Calculated properties

Formula	Symmetry	Method	Atomic volume [Å³/atom]
YGePo	P-3m1	r2SCAN meta-GGA	30.4